Calculated properties

1. diamond cubic Si, complex formed by substitutional Ga and substitutional Au, q = +1, S = 1/2, approximate Cs symmetry: PBEsol on HSE06 geometries spin population summed over all Au atoms 0.12 electrons, spin population summed over all Ga atoms 0.02 electrons, spin population summed over all Si atoms 0.86 electrons
2. rutile GeO2 [P42/mnm], Au on Ge's site, charge 0, spin 1/2, about C2h symmetry: PBEsol on HSE06 geometries spin population summed over all Au atoms 0.41 electrons, spin population summed over all Ge atoms 0.02 electrons, spin population summed over all O atoms 0.57 electrons
3. ordered Hf0.5Zr0.5O2 [Pc], Hf-site Au, polar orthorhombic phase, alternating Hf/Zr (001) layers, charge state -2, S = 1/2, approximately C1 symmetry: DD-PBE0 on HSE06 geometries spin population summed over all Au atoms 0.55 electrons, spin population summed over all Hf atoms 0.01 electrons, spin population summed over all O atoms 0.42 electrons, spin population summed over all Zr atoms 0.01 electrons
4. α-GaN, Ga-site Au, net charge 0, S = 1 spin state, roughly Cs-symmetric: r2SCAN on HSE06 geometries (remark: the ground state is unsure) spin population summed over all Au atoms 0.61 electrons, spin population summed over all Ga atoms 0.03 electrons, spin population summed over all N atoms 1.36 electrons